First-principles data

compound & symmetry & case & functional & result & lab value \\
\hline
ZnB2Se4 & I-4 & - & r²SCAN & calculated density 5.11 g/cm³; decomposition energy (negative if stable) 55 meV atom⁻¹; energy of cohesion 3.76 eV atom⁻¹ & - \\
RhSbTe & P213 & - & r²SCAN & conduction-band density of states effective mass 3.80 mₑ; smallest principal electron effective mass from r2SCAN 1.31 mₑ; r2SCAN electron effective mass along the heaviest direction 1.31 mₑ; energy separation to the next conduction band at the CBM 0.05 eV; density of states effective mass of holes m$_{dh}$ 1.63 mₑ; minimum eigenvalue of the hole effective-mass tensor 0.30 mₑ & - \\
NbC$_{2}$O$_{4}$ & Amm2 & - & r²SCAN+rVV10 & cell volume per atom 15.5 Å3/atom & - \\
arsenopyrite-type RuSbTe & P21/c & - & r²SCAN & calculated density 8.64 g/cm³; energy of cohesion 4.08 eV atom⁻¹ & density 8.87 g/cm³ (arsenopyrite type, 298 K, X-ray density) \\
MgPd2Ga & Fm-3m & - & r²SCAN & magnetization M 0.00 μB/atom & - \\
SrPH & R3m & - & r²SCAN & cell volume per atom 20.9 Å3/atom & - \\
PbGe$_{3}$Se$_{4}$ & R3m & - & vdW-DF3-opt2 & magnetization M 0.00 μB/atom & - \\
Mg$_{3}$Pb & Pm$\bar{3}$m & - & r²SCAN & enthalpy of formation -0.09 eV atom⁻¹ & - \\
YTh$_{5}$C$_{4}$ & P$\bar{3}$m1 & non-spin-polarized & r²SCAN & calculated density 9.35 g/cm³; energy of cohesion 6.74 eV atom⁻¹; DOS(E$_{F}$) 0.843 per eV per atom & - \\
epsilon-cadmium(II) iodate & - & - & r²SCAN & enthalpy of formation -0.59 eV atom⁻¹ & - \\
Co$_{2}$CrO$_{6}$ & P$\bar{3}$1m & - & r²SCAN & enthalpy of formation -1.43 eV atom⁻¹ & - \\
Sr$_{2}$LaGa$_{2}$N$_{3}$ & I4/mmm & - & r²SCAN & calculated density 5.55 g/cm³; decomposition energy (negative if stable) 40 meV atom⁻¹; energy of cohesion 4.34 eV atom⁻¹; DOS(E$_{F}$) 0.16 per eV per atom & - \\
Ba2CaTaO5(OH) & Cm & - & r²SCAN & enthalpy of formation -2.97 eV atom⁻¹ & - \\
PdBeSi & F$\bar{4}$3m & - & r²SCAN, from the optical spectrum & Drude plasma energy ħω_p 8.89 eV & - \\
ZnBr3Cl & Pmma & - & r²SCAN+rVV10 & calculated density 3.87 g/cm³; decomposition energy (negative if stable) 28 meV atom⁻¹; energy of cohesion 2.17 eV atom⁻¹ & - \\
ordered K$_{0.5}$Na$_{0.5}$AlTe$_{2}$ & I422 & temperature: 300 & PET-OMAD, anharmonic (SCPH), on a structure that the potential relaxed and DFT didn't & static frequency of the softest supercell mode at 300 K from SCPH with an MLIP 26 cm^-1; static-limit frequency of the lowest-lying mode that doubles the unit cell, from SCPH at 300 K with a machine-learned force field 30 cm^-1; static ω(Γ) of the lowest optical mode, if IR-active, at T = 300 K (SCPH, MLIP) 50 cm^-1; SCPH anharmonicity parameter σ at T = 300 K with quantum nuclear motion, using a machine-learning interatomic potential 0.26; F$_{vib}$(300 K, SCPH, MLIP) -49.0 meV atom⁻¹; lowest temperature of dynamical stability from SCPH with an MLIP 0.0 K & - \\